First-principles data

- K6OBr2Cl2 (space group C2/m, No. 12): r2SCAN+rVV10 electron density of states mass 0.56 m_e, effective density of conduction states at 300 K 1.1e+19 per cm³, distance to the next conduction band 2.17 eV, hole density of states mass 29 m_e, effective density of valence states at 300 K 4e+21 per cm³, distance to the next valence band 0.03 eV
- CaGe3Br8 (space group R-3m, No. 166): r2SCAN+rVV10 electron density of states mass 0.63 m_e, effective density of conduction states at 300 K 1.2e+19 per cm³, distance to the next conduction band 0.76 eV, hole mass 1.2 m_e, hole density of states mass 3.2 m_e, effective density of valence states at 300 K 1.4e+20 per cm³
- IrInSe3 (space group R-3, No. 148): r2SCAN+rVV10 electron density of states mass 0.15 m_e, effective density of conduction states at 300 K 1.4e+18 per cm³, distance to the next conduction band 1.71 eV, hole mass 1.0 m_e, hole density of states mass 3.5 m_e, effective density of valence states at 300 K 1.7e+20 per cm³
- AgLaSrSe2S (space group Cmcm, No. 63): r2SCAN+rVV10 electron density of states mass 0.85 m_e, effective density of conduction states at 300 K 2e+19 per cm³, distance to the next conduction band 0.19 eV, hole mass 1.2 m_e, hole density of states mass 1.3 m_e, effective density of valence states at 300 K 3.6e+19 per cm³
- Pu2CsO8 (space group P1, No. 1): DFT (r2SCAN) electron density of states mass 15 m_e, effective density of conduction states at 300 K 1.5e+21 per cm³, distance to the next conduction band of its spin 0.71 eV, distance to the conduction bottom of the other spin 0.22 eV, hole mass 45 m_e, hole density of states mass 19 m_e
- CsCl2F (space group P4/mmm): r2SCAN+rVV10 electron density of states mass 1.6 m_e, effective density of conduction states at 300 K 4.9e+19 per cm³, distance to the next conduction band 3.33 eV, hole mass 2.7 m_e, hole density of states mass 6.7 m_e, effective density of valence states at 300 K 4.3e+20 per cm³
- C12H10Eu2O16 (space group P-1, No. 2): r2SCAN+rVV10 electron density of states mass 13 m_e, effective density of conduction states at 300 K 1.2e+21 per cm³, distance to the next conduction band of its spin 0.01 eV, distance to the conduction bottom of the other spin 3.17 eV, hole mass 3.9 m_e, hole density of states mass 4.2 m_e
- C9H10CuN6O (space group P-1, No. 2): r2SCAN+rVV10 electron density of states mass 17 m_e, effective density of conduction states at 300 K 1.8e+21 per cm³, distance to the next conduction band of its spin 0.00 eV, distance to the conduction bottom of the other spin 0.29 eV, hole mass 26 m_e, hole density of states mass 9.5 m_e